When Ag$_2$PS$_5$ (Cm, no. 8) is calculated with r2SCAN+rVV10, the G-modulus is 11.4 GPa, the Young's modulus is 29.2 GPa, the Poisson ratio is 0.28, the mass per unit volume is 3.85 g/cc, the modulus of hydrostatic compression is 13.9 GPa and the A$_U$ is 4.5.
When Tl$_2$TiCl$_4$F$_2$ (C2/m, no. 12) is calculated with r2SCAN+rVV10, the E above hull is 13 meV atom⁻¹, the cohesive energy per atom is 3.97 eV per atom, the mass per unit volume is 5.24 g/cc and the formation energy with SOC is -2.073 eV per atom.
We ran r²SCAN on Y$_3$Mg$_2$Au$_3$Sn (Amm2, no. 38) and found that its density of states at the Fermi level is 0.47 per eV per atom.
When Ir2CrGe (I4/mmm) is calculated with r²SCAN, the real part of the relative permittivity at 633 nm is 18 and the optical dielectric constant (imaginary part, 633 nm) is 34.
When La$_4$Mn$_3$TiO$_{12}$ (P-1, no. 2) is calculated with r2SCAN+U, the VBM offset between the two spin channels is 2.12 eV and the CBM offset between the two spin channels is 1.34 eV.
When BaCe2O4 (Pnma) is calculated with r2SCAN+U, the magnetic polarization J is 0.19 T.
We ran r²SCAN on hexagonal PuAl$_3$ (P6$_3$/mmc, no. 194) and found that its density of states at the Fermi level is 0.80 per eV per atom.
When Co3MnN4 (I-42m) is calculated with r²SCAN, the hyperbolic bandwidth is 0.00 eV and the interband ε$_2$ averaged over 800–2500 nm is 50.
When KFeF$_4$ (Pnma, no. 62) is calculated with HSE06, the calculated E$_g$^dir is 4.93 eV.
We ran r²SCAN on V$_3$IrPt$_2$ (Imma, no. 74) and found that its elastic constant C$_{44}$ is 171 GPa, its elastic constant C$_{55}$ is 235 GPa and its elastic constant C$_{66}$ is 168 GPa.
We ran r²SCAN on Ca$_4$RuIn (C2/c, no. 15) and found that its average partial charge on calcium by Bader partitioning is 1.21 e, its average partial charge on ruthenium by Bader partitioning is -2.06 e and its average partial charge on indium by Bader partitioning is -2.77 e.
We ran r2SCAN+U+rVV10 on CsCdVCl$_6$ (C2, no. 5) and found that its formation energy per atom is -1.63 eV per atom.
When Na3YPa2Se6 (C2/m) is calculated with HSE06, the calculated bandgap energy is 0.00 eV.
We ran r²SCAN on MnPd$_7$Te$_2$ (I4/mmm, no. 139) and found that its Pd–Te nearest-neighbor distance is 2.67 angstrom, its Mn–Pd nearest-neighbor distance is 2.76 angstrom and its NN Pd–Pd separation is 2.76 angstrom.
We ran r²SCAN on Ta10Ga6B (P-31m) and found that its optical reflectivity R at 450 nm is 48 %, its optical reflectivity R at 550 nm is 54 %, its optical reflectivity R at 633 nm is 54 % and its optical reflectivity R at 650 nm is 54 %.
When Al$_2$VBr$_8$ (C2/c, no. 15) is calculated with r2SCAN+U+rVV10, the electron effective mass along [010] is 3.9 m_e.